First-principles data

Q: What does rSCAN give for a freestanding sheet of chromium thiophosphate?
A: The magnetic moment is 0.50 μB per atom.

Q: What does r2SCAN give for YSc4InN6 (Cm) (-1.5% axial strain in the [010] direction)?
A: The hole mass (harmonic mean over directions) is 0.415 m_e, the energy relative to the unstrained cell is 2.854 meV/atom and the uniaxial stress, positive in tension is -4.902 GPa.

Q: What does PBE give for delta′-niobium nitride (P63/mmc) (-1% axial strain in the [0001] direction) (remark: without LO-TO splitting)?
A: The highest zone-center phonon is 650 cm⁻¹.

Task: estimate the PBE+U result for Mn4SnSiO8 (I-4m2).
Answer: formation energy -2.24 eV per atom

Task: estimate the Stillinger-Weber (force field) result for Zn4HgTe5 (Imm2).
Answer: shear modulus (Hill average) 18.96 GPa, Young's modulus (Hill average) 50.54 GPa, Poisson's ratio (Hill average) 0.333, longitudinal speed of sound in a polycrystal 3.489 km/s, transverse speed of sound in a polycrystal 1.746 km/s and elastic Debye temperature 189.0 K

Q: What does PBE give for Hf2ZrSnO8 (Cmmm) (at a pressure of 1.5 GPa)?
A: The lattice constant a is 6.848 Å, the lattice constant b is 6.878 Å, the lattice constant c is 6.470 Å, the density is 7.574 g/cm³, the mean distance to the nearest neighbour is 2.091 Å and the shortest distance from Zr to its first shell of neighbours is 2.105 Å.

Task: estimate the r2SCAN result for WSbI (P-6m2) (at a pressure of 3 GPa).
Answer: calculated band gap 0.00 eV

Q: What does LDA give for SrMg4Ti (P-6m2)?
A: The spin polarisation near the Fermi level is -5.64 %.

Task: estimate the EAM (force field) result for FePtCo6 (P4/mmm).
Answer: bulk modulus 175 GPa

Q: What does MACE-MPA-0 (machine-learned potential) give for CuCo2Ge2 (Pmma) (biaxially strained by +1.6% in the (100) plane)?
A: The energy relative to the unstrained cell is 6.087 meV/atom and the mean in-plane stress, positive in tension is 4.616 GPa.

Q: What does PBEsol give for FeCo3PdNi3 (P-4m2) (+2.4% axial strain in the [001] direction)?
A: The density of states within about 0.2 eV of the Fermi level is 1.141 states/eV per atom, the spin polarisation near the Fermi level is -69.88 % and the largest spin moment on one atom is 2.592 μB.

Task: estimate the AM05 result for GeSc2SeTe3 (Imm2).
Answer: calculated band gap 0.27 eV